With HSE06, we obtain for a (10-10) slab of GaF3 (gallium(III) fluoride) (about 7 Å thick, with bromine in place of the outermost fluorine) a calculated smallest direct gap of 5.137 eV.
Calculations on a neutral Al vacancy (site 3 of 3) in AgAl6 [No. 166] (supercell of 28 atoms, under silver-rich conditions) with r²SCAN (remark: doubtful) yield a formation enthalpy of 0.92 eV.
Calculations on Y substituting for Mg (6-fold site) in Mg3Nb6O11 [P-3m1] (1 in 6) with PBEsol yield an energy of substitution of -0.42 eV.
Calculations on a neutral Zr vacancy in a sheet of ZrF4 (zirconium(IV) fluoride) (supercell size: 40 atoms) with HSE06 yield a CBM depth below vacuum of 9.81 eV.
Calculations on a neutral C vacancy (next to 6 Ta) in Ta3Nb3W2C4 [P3m1] (48-atom cell) with r²SCAN yield an average displacement of first-nearest-neighbor atoms away from the defect site of 0.022 Å and a maximum host-atom displacement Δr_max of 0.029 Å.
Calculations on LaSc3O6 [No. 146] with PBEsol (remark: doubtful) yield an effective mass of electrons of 3.91 m_0.
With LDA, we obtain for a (010)-oriented MgSiPAs surface [No. 9] (16.5 Å thick) a calculated band gap of 0.99 eV.
Calculations on ordered Y2Ga0.5Sc0.5N3 [No. 12] with PET-MAD-S 1.6 (machine-learned potential) yield a bulk elastic modulus of 160 GPa.
With AM05, we obtain for a (100)-oriented NbSn2 surface [No. 139] (7.3 Å thick) an electronic density of states near the Fermi level (within about 0.2 eV) of 0.545 states/eV per atom.
With rev-vdW-DF2, we obtain for a nanosheet of ordered WSe0.5Te1.5 [No. 10] (2-layer slab) a CBM depth below vacuum of 3.55 eV.
With rVV10, we obtain for a (100)-oriented PbBiO2F surface [No. 11] (12.3 Å thick) a valence band maximum below the vacuum level of 5.43 eV.
Calculations on VPd5Cu4 [No. 123] with HSE06 yield an electronic density of states near the Fermi level (within about 0.2 eV) of 0.278 states/eV per atom, a spin polarisation of the electronic states near the Fermi level of 27.51 % and a largest atomic spin magnetic moment of 2.263 μ_B.
With r²SCAN, we obtain for Ti2RuAu [No. 123] an electronic density of states near the Fermi level (within about 0.4 eV) of 0.908 states/eV per atom.
Calculations on a (010) slab of TlF (thallous fluoride) (about 9 Å thick, with cesium in place of the outermost thallium) with LDA yield a valence band maximum below the vacuum level of 4.57 eV.
Calculations on I incorporated on the Se sublattice (site 1 of 2) in Cu3PS2Se2 [No. 31] (substitution level 1/8) with SevenNet-l3i5 (machine-learned potential) yield an energy of substitution of 0.42 eV.
Calculations on ordered Y4Ge2.5Sn0.5 [No. 82] with HSE06 yield a C33 of 155.6 GPa, a C44 of 38.41 GPa and a ν_H of 0.232.